DFT results

RPBE + a Boltzmann size-effect model run on Li2PtGa (F-43m, No. 216), orientation-averaged, single crystal, diffuse surface scattering (p = 0) (remark: not checked against measurements; its bulk resistivity comes from a calculation that missed its lab check) finished: square-wire resistivity at 295 K and 5 nm linewidth = 27.1 micro-ohm cm, square-wire resistivity at 295 K and 10 nm linewidth = 18.3 micro-ohm cm, square-wire resistivity at 295 K and 20 nm linewidth = 13.8 micro-ohm cm, square-wire resistivity at 295 K and 50 nm linewidth = 11.3 micro-ohm cm